At the HSE06@PBE level, Hf2GeSiO8 (space group I-4) shows a computed smallest direct gap of 6.540 eV.
At the PET-OMat-S (machine-learned potential) level, monoclinic Pd2Au3Cu2Si3 (space group P2/m) shows a lowest optical phonon at the zone centre (negative if imaginary) of 43.07 cm⁻¹.